Task: estimate the RPBE//rev-vdW-DF2 result for CCHCC* dissociation into CHC* and C2* on W(110) (remark: not checked against measurements).
Answer: reaction energy for separately adsorbed reactants and products -1.33 eV

Task: estimate the HSE06-D3(BJ)//r2SCAN+rVV10 result for the reaction O-[C4H12NSi]* + MoO2Br2 → O-MoOBr2(O[C4H12NSi])* at a full inhibitor layer of bis(dimethylamino)dimethylsilane (bound by SiMe2(NMe2)2 + H* → SiC4H12N* + C2H7N; 1.8 per nm²), less one molecule per cell, on a-Al₂O₃ with a surface OH coverage of 7.2 per nm² (in-plane cell area 1.11 nm²) (remark: not checked against measurements; one patch of a glass that a learned potential made; other bonds change too; the slab has a lower form).
Answer: ΔE_rxn (separated reactants → adsorbed products) -1.17 eV

Q: What does r2SCAN+rVV10 give for the reaction Si-O + HCl → Si-Cl + H-O of one molecule with one Si-O bond in methylated silica glass (SiCOH) with three Si atoms for every two methyl groups (simulation cell Si₂₇C₁₈O₄₅H₅₄) (local geometry of one 1.64 Å bond selected for low product-state energy: target Si linked to 3 O and 1 C, outgoing O to 2 Si with a bridging angle of 140°) (remark: this method missed its lab check on reaction energies; the glass is a bond-switching model)?
A: The E(product) − E(empty glass) − E(free molecule) is -0.25 eV.

Q: What does rev-vdW-DF2 give for the reaction RhH(PF3)* → Rh(PF3)* + H* on Si-terminated MnP-type RhSi(011) (axes b < a < c) (remark: this method puts whole depositions too far uphill)?
A: The reaction energy for separately adsorbed reactants and products is 0.18 eV.

Task: estimate the ωB97M-V//r2SCAN+rVV10 result for the reaction O-Sn(NMe2)3* → O-SnH(NMe2)2* + MeN=CH2 (β-hydride elimination; following O-H* + Sn(NMe2)4 → O-Sn(NMe2)3* + HNMe2; the grafted Sn is bonded to one O of the surface) on α-cristobalite SiO2(101) with 4.9 single silanols per nm² (1.63 nm² cell) (remark: not checked against measurements).
Answer: reaction energy including product desorption, at the best site found 1.32 eV

Task: estimate the r2SCAN+rVV10//rev-vdW-DF2 result for the reaction Ti(NH)F2* → Ti(HF)NF* on N/Ti-terminated TiN(100) (remark: this method puts whole depositions too far uphill).
Answer: reaction energy for separately adsorbed reactants and products 2.63 eV

Q: What does optB88-vdW//rev-vdW-DF2 give for MoOBr(ads) → MoBr(ads) + O(ads) on the Mo(321) surface (remark: this method puts whole depositions too far uphill)?
A: The reaction energy for separately adsorbed reactants and products is -0.14 eV.

Q: What does optB88-vdW//rev-vdW-DF2 give for CHCHCHCHC* → CHCCHCHC* + H* on the Al-terminated θ-CuAl₂(001) surface (remark: not checked against measurements)?
A: The reaction energy for separately adsorbed reactants and products is -0.16 eV.

Task: estimate the RPBE//rev-vdW-DF2 result for the surface step Al(CH₃)₃Cl* + Ti(CH₃)Cl₂* → Ti(CH₃)₂Cl₂* + Al(CH₃)₂Cl* on the aluminum-terminated (110) face of Al₃Ti (remark: this method puts whole depositions too far uphill; an adsorbate has partly split).
Answer: reaction energy for separately adsorbed reactants and products -0.21 eV

Q: What does ωB97M-V//r2SCAN+rVV10 give for the reaction [C6H6N]* + HfCl4 → Cl* + [C6H6N]HfCl3 at a full inhibitor layer of aniline (bound by aniline + OH* → C6H6N* + H2O; 4.2 per nm²), less one molecule per cell, on a-HfO₂ with a surface OH coverage of 6.7 per nm² (in-plane cell area 1.19 nm²) (remark: not checked against measurements; one patch of a glass that a learned potential made)?
A: The reaction energy from the separated reactants to the separated products is 0.17 eV.

Q: What does HSE06-D3(BJ)//r2SCAN+rVV10 give for the reaction O-H* + Hf(NMe2)4 → O-Hf(NMe2)3* + HNMe2 (Hf(NMe2)4 = tetrakis(dimethylamido)hafnium) at a full inhibitor layer of bis(dimethylamino)dimethylsilane (bound by SiMe2(NMe2)2 + H* → SiC4H12N* + C2H7N; 2.0 per nm²) on beta-Si₃N₄ (0001) with 6.0 OH and 6.0 NH groups per nm² (in-plane cell area 1.50 nm²) (remark: not checked against measurements; the separated products may be too high; the slab has a lower form)?
A: The reaction energy from the separated reactants to the separated products is 0.84 eV.

Task: estimate the r2SCAN+rVV10//rev-vdW-DF2 result for the reaction Ru(acac)(CO)2* → Ru(acac)(CO)* + CO* on Ru(0001) (acac: acetylacetonate) (remark: this method puts whole depositions too far uphill).
Answer: reaction energy for separately adsorbed reactants and products 0.18 eV

Q: What does RPBE//rev-vdW-DF2 give for the dissociation of SiHN(C(CH₃)(NCH₃))(CH₃)* into SiN(C(CH₃)(NCH₃))(CH₃)* and H* on Cu(111) (remark: not checked against measurements)?
A: The reaction energy for separately adsorbed reactants and products is -0.20 eV.

Q: What does optB88-vdW//rev-vdW-DF2 give for the reaction CH3CH2OH* + Cl* → CH3CH2O* + HCl* on Rh(111) (remark: not checked against measurements)?
A: The reaction energy for separately adsorbed reactants and products is 1.24 eV.

Task: estimate the rev-vdW-DF2 result for the reaction SiF₃N(CH₃)₂(a) → SiF₂N(CH₃)₂(a) + F(a) on IrSi(011), Si termination, b < a < c axis convention (remark: not checked against measurements).
Answer: reaction energy for separately adsorbed reactants and products -1.62 eV

Q: What does optB88-vdW//rev-vdW-DF2 give for the reaction Ta((CH3)3CN)(N(CH3)2)(NH2)* + H* → Ta((CH3)3CN)(NH2)* + HN(CH3)2* on N-terminated ε-TaN(10-11) (remark: this method puts whole depositions too far uphill)?
A: The reaction energy for separately adsorbed reactants and products is 0.85 eV.

Q: What does optB88-vdW//rev-vdW-DF2 give for the reaction SiHCH3* → CH3* + SiH* on Si-terminated Mo3Si(110) (remark: not checked against measurements)?
A: The reaction energy for separately adsorbed reactants and products is 0.34 eV.

Q: What does optB88-vdW//rev-vdW-DF2 give for the reaction NbH* → Nb* + H* on Si-terminated NbSi2(10-12) (remark: this method puts whole depositions too far uphill; the surface itself rearranges)?
A: The reaction energy for separately adsorbed reactants and products is -0.04 eV.

Task: estimate the RPBE//r2SCAN+rVV10 result for the reaction Si2H5* + H* → SiH2* + SiH4(g) (elimination from an adsorbed fragment; the group's SiH3 leaves with the other site's H) at neighbouring atoms of two dimers in one row (Si-Si2H5 and Si-H) on otherwise hydrogen-covered silicon (001)-(2×1) surface (in-plane supercell area 2.36 nm²) (remark: not checked against measurements).
Answer: reaction energy ΔE_r to the isolated products 0.93 eV, surface reaction energy excluding product desorption 1.11 eV and ΔE_des of the gaseous product -0.18 eV

Q: What does optB88-vdW//rev-vdW-DF2 give for the reaction CH3CH(CH3)OH* → CH3CH(CH3)O* + H* on Al-terminated γ-TiAl(110) (remark: not checked against measurements)?
A: The reaction energy for separately adsorbed reactants and products is -1.29 eV.

Task: estimate the r2SCAN+rVV10 result for the reaction MoOF4 → MoF4* + O* on clean (0001) facet of Co (in-plane cell area 0.84 nm²) (remark: not checked against measurements; a structure isn't fully relaxed).
Answer: ΔE_rxn (separated reactants → adsorbed products) -1.64 eV

Task: estimate the r2SCAN+rVV10//rev-vdW-DF2 result for CH₂CC* → CHCC* + H* on the Si-terminated NiSi₂(111) surface (remark: not checked against measurements).
Answer: reaction energy for separately adsorbed reactants and products 0.51 eV

Task: estimate the optB88-vdW//rev-vdW-DF2 result for the decomposition of Si₃H₈* into SiH₃SiH₂* + SiH₃* on the Si-terminated (021) facet of TiSi₂ in the C49 structure (cell axes a < c < b) (remark: not checked against measurements; an adsorbate has partly split).
Answer: reaction energy for separately adsorbed reactants and products -1.16 eV

Q: What does RPBE//rev-vdW-DF2 give for the reaction Ir(EtCp)(chd)* → Ir(cyclo[CH2CHCHCHCHCH])(EtCp)* + H* on Ir(111) (chd: 1,3-cyclohexadiene) (remark: this method puts whole depositions too far uphill)?
A: The reaction energy for separately adsorbed reactants and products is -1.53 eV.